DFT results

| crystal | space group | system | functional | remark | result |
|---|---|---|---|---|---|
| baddeleyite (zirconia) | - | vacancy–yttrium complex (v(O)–Y(Zr)), charge 0, spin 1/2, on the O site with 3 Zr at a mean 2.09 Å, about C1 symmetry, nucleus: Zr with 6 O at 2.05 to 2.27 Å, 3.49 Å from the atom with the most spin | r2SCAN on HSE06 geometries | hardly checked against measurements for such a metal; much of the isotropic part may be the PAW potential's error; the isotropic part is numerically unsure by about 3 MHz; the orbital term is left out, and may be large; the isotropic part lacks core polarization; in a test radical the isotropic part was over 25% off the all-electron value | ⁹¹Zr isotropic hyperfine coupling constant -39.2 MHz |
| single Ni adatom at a square-microfacet (A-type) step on the Ti(0001) surface | - | - | transition-state theory on r2SCAN+rVV10 with PBEsol's prefactor | this method missed its lab check on barriers; only a scale, as the barrier is under 3 kT | k_terrace per path for hopping (T = 250 °C) 2.6e+11 s⁻¹; k_terrace per path for hopping (T = 400 °C) 4.4e+11 s⁻¹ |
| OH-terminated α-cristobalite SiO2(101) bearing 4.9 single Si–OH groups per square nanometer | - | C atom (in C2H5Cl2HfO2; bonded to 2 H, O and C; one of 2 alike) of the adsorbed product of the step O-HfCl3* + glycol → O-HfCl2(OCH2CH2OH)* + HCl (earlier: HfCl4 binds at O-H and loses Cl as HCl), coverage = 0.61/nm2 | PBEsol ΔSCF on r2SCAN+rVV10 geometries | not checked against measurements; the product may have lower forms | core-level C 1s binding-energy shift (relative to C bonded to 2 H, O and C in gaseous glycol, a mean over 2 such atoms) 0.08 eV |
| CH3COOH/GaSb(110) (clean surface) | - | associative (non-dissociative) adsorption at 0.63 nm⁻² | r2SCAN+rVV10 | - | Bader charge on the adsorbate (net, positive for electron loss) -0.04 e; vacuum level shift ΔE_vac due to adsorption -0.47 eV |
| 1T-hafnium disulfide | P-3m1, No. 164 | molybdenum substitutional on hafnium (Mo(Hf)) | HSE06 hybrid DFT | - | nearest-neighbor Mo-S distance (charge state +1) 2.23 Å; displacement of Mo from the lattice site in charge state +1 0.31 Å; nearest-neighbor Mo-S distance (charge state 0) 2.45 Å; displacement of Mo from the lattice site in charge state 0 0.01 Å |
| an O vacancy with added Cl near the interface of Al2O3 on cation-terminated In0.5Ga0.5As(001) | - | 0.1 Å into the In0.5Ga0.5As from interface 1, the upper cation-terminated (001) face of In0.5Ga0.5As against Al2O3 | r2SCAN meta-GGA | one site in one model; includes a wider rearrangement of the stack; not checked against measurements | ΔE(passivation) with Cl2 molecules as the source or sink of atoms, for εF at midgap in In0.5Ga0.5As (negative values exothermic) -1.39 eV; reaction energy for defect + HCl → passivated defect + 1/2 H2 (negative if exothermic), Fermi level at midgap of In0.5Ga0.5As -0.42 eV |
| Ge(111), with one H on each top Ge atom, after adsorbing 6.4 H per nm² | - | 1.25 nm² cell | r2SCAN+rVV10 | a rebuilt layer, which a real surface needn't reach | mean QTAIM (Bader) atomic charge of added H bonded to 1 Ge -0.31 e; d_H-Ge (avg.), added H bound to 1 Ge 1.528 Å |
| α-alumina | - | scandium substitutional on aluminum (Sc(Al)), charge +1, spin 1/2, about C1 symmetry, nucleus: Al with 6 O at 1.82 to 1.99 Å, 1.86 Å from the atom with the most spin | HSE06 hybrid DFT | the isotropic part lacks core polarization | ²⁷Al Fermi contact coupling A_iso -24.8 MHz; ²⁷Al anisotropic hyperfine constant b (A∥ = a + 2b) 0.80 MHz |